Simulation summary

Formula & Symmetry & System & Method & Remark & Result & measured \\
\hline
rhombohedral CuTaO3 & R-3 & - & r²SCAN+U & - & net spin moment 0.00 μB per atom & - \\
orthorhombic UNiGe(101) & Pnma & - & r²SCAN & on (101), with the saddle 0.84 eV below the gas & r2SCAN activation energy for H2O dissociation from the gas phase 0.00 eV & - \\
tetragonal ThIrSi3(101) & I4mm & - & r²SCAN & - & surface energy 1.54 J/m2 & - \\
wurtzite-derived BeSiN2 & - & - & a fit to the RPA's screening (on r²SCAN's bands) & - & inverse screening length μ 1.49 Å⁻¹ & - \\
orthorhombic La3Cu3Zn & Cmcm & - & r²SCAN & - & formation energy -0.20 eV/atom & - \\
monoclinic NbTeSe & P2_1/m & - & r²SCAN+rVV10 & - & V/N 24.9 A^3/atom & - \\
rhombohedral Zr3Pt4 & R-3 & - & r²SCAN & −1.89 eV and −1.69 eV on other faces & r2SCAN Ead(CO) -2.233 eV & - \\
rhombohedral Hf5Tl2C3 & R-3m & - & r²SCAN & - & formation energy -0.81 eV/atom & - \\
niggliite (PtSn) & - & - & r²SCAN & - & net spin moment 0.00 μB per atom & - \\
Ba4CaCuSi8B4O28 & Fmm2 & - & PBE0 & - & V/N 13.2 A^3/atom & - \\
monoclinic Pd7Au5(001) & C2/m & slab: large & RPBE & - & hydrogen adsorption energy calculated with the RPBE functional -0.51 eV; OOH adsorption energy (RPBE) 3.972 eV; relative adsorption energy Ead(H) − Ead(OOH) at the RPBE level -4.48 eV & - \\
tetragonal Sc2TeO6(100) & P4_2/mnm & - & r²SCAN & - & surface energy 1.34 J/m2 & - \\
Ni3Ir7 & C2/m & - & r²SCAN & - & mean energy for a set of vacant lattice sites 1.62 eV & - \\
monoclinic Ti4GeSi3 & P2_1/m & isolated Au impurity & PBEsol & - & E_sol(Au_Si) 1.03 eV; solution energy of Au on the Si site at saturation 1.13 eV; volume change per Au atom substituting for Si 8.0 Å³ & - \\
hexagonal TaMnGe(11-21) & P-62m & - & r²SCAN & on the MnGe side of (11−21), with the saddle 0.69 eV below the gas & r2SCAN activation energy for H2 dissociation from the gas phase 0 eV & - \\
kesterite Cu2ZnSiTe4 & - & - & derived from HSE06, and from the study of doping limits (r²SCAN, against HSE06's band edges) & - & Fermi energy range ΔEF between the two doping limits 0.52 eV & - \\
orthorhombic ZrGe2 & Cmcm & - & r²SCAN+rVV10 & - & net spin moment 0.00 μB per atom & - \\
cubic Ca3Pt4Cd8 & Fm-3m & - & HSE06 & - & computed VBM–CBM gap 0.00 eV & - \\
B3 AlAs(110) & - & - & r²SCAN+rVV10 & - & E_vac − E_CBM (semilocal DFT) 3.86 eV; semilocal IP 5.61 eV & AlAs (F-43m): electron affinity = 3.5 eV (300 K), ionisation energy = 6 eV \\
hexagonal Th3MgBi5 & P6_3/mcm & - & r²SCAN+rVV10 & - & largest site-resolved magnetic moment 0.06 μ_B; magnetization 0.01 T; abs(P(EF)) 54 % & - \\
tetragonal Sc3Bi2Te & I4/mmm & - & r²SCAN & - & specific surface energy of the easiest face in its most favourable termination 0.46 J/m2; work function of the most stable termination of the lowest-energy surface 3.63 eV & - \\
hexagonal HfRe2(11-20) & P6_3/mmc & - & r²SCAN & - & surface energy 3.11 J/m2 & - \\
triclinic K24Ag7TiF48 & P-1 & - & r²SCAN & the magnetic order is undecided & net spin moment 0.11 μB per atom & - \\
NbFeSb & F-43m & - & r²SCAN & - & V/N 17.3 A^3/atom & - \\
rhombohedral Cs2AgIn3F12 & R-3m & - & r²SCAN+rVV10 & - & formation energy -2.73 eV/atom & - \\
Mg2TeO5 & Cmcm & - & r²SCAN & - & computed VBM–CBM gap 3.03 eV & - \\
orthorhombic CoNi2 & Immm & C_i & r²SCAN & - & E_bind (single C interstitial) -1.24 eV; V(host + one C atom) − V(host) 7.1 Å³; ΔM_tot of the cell on adding one C atom -1.76 μ_B & - \\
β-Mn3Al9Si & - & - & r²SCAN & - & ρ_calc 3.90 g/cm³; energy above the convex hull of competing phases -19 meV per atom; cohesive energy 3.83 eV/atom; density of states at the Fermi level 0.38 per eV per atom & - \\
orthorhombic YRhO3 & Pnma & - & r²SCAN & - & ρ_calc 6.99 g/cm³; energy above the convex hull of competing phases -45 meV per atom; cohesive energy 6.06 eV/atom & - \\
Mg2Zr & I4/mmm & no spin & r²SCAN & - & V/N 22.2 A^3/atom & - \\
layered perovskite K2SrTa2O7 & - & - & r²SCAN & - & ρ_calc 6.16 g/cm³; energy above the convex hull of competing phases -44 meV per atom; cohesive energy 6.28 eV/atom & - \\
Ca5Sn2As6 & Pbam & - & r²SCAN & - & ρ_calc 4.39 g/cm³; energy above the convex hull of competing phases -13 meV per atom; cohesive energy 3.66 eV/atom & - \\